compound; space group; system; functional; remark; binding energy to the dislocation (positive = attractive) at a Fermi level 0.69 eV above the VBM [eV]; binding energy to the dislocation (positive = attractive) at a Fermi level 1.38 eV above the VBM [eV]
SiC; P63mc; F on C's site at the threading edge (a-type) dislocation, 4H polytype, Burgers vector 1/3⟨11-20⟩, line along [0001], glide plane (1-100), lowest core structure found, one defect per 10.1 Å of line; r2SCAN; "this method missed its lab check in Si; may not be converged with the cell's size; a better reconstructed core would probably bind less"; 4.98; 5.56